When LaY2Ir9 (space group R-3m) is calculated with r²SCAN, the calculated bandgap energy is 0.00 eV.
We ran r2SCAN+rVV10 on MnMoO4 (space group C2/m) and found that its calculated bandgap energy is 0.00 eV.
When LiScSe2 (space group Imma, orthorhombic) is calculated with HSE, the calculated bandgap energy is 1.17 eV.
We ran HSE on B5PS4 (space group P3m1, trigonal) and found that its calculated bandgap energy is 1.93 eV.